Computed values

Within DFT-PBEsol, AgCuZnSiTe4 (space group I-4) (remark: without LO-TO splitting) is found to have a top zone-centre optical mode of 339 cm⁻¹.

Within SevenNet-l3i5 (machine-learned potential), the hafnium iridium silicide Hf3Ir4Si4 (space group Immm) (remark: without LO-TO splitting) is found to have a top zone-centre optical mode of 427 cm⁻¹.